Calculated properties

Compound  Symmetry  System  Theory  Result
Pt4CuGa  C2/m  (100) surface, 22.0 Å film  HSE  mean density of states in a window of roughly ±0.2 eV centred on E$_{F}$ 0.383 states/eV per atom
GeSi5C5Sn  Pm  -  GGA-PBEsol  mean density of states in a window of roughly ±0.4 eV centred on E$_{F}$ 0.087 states/eV per atom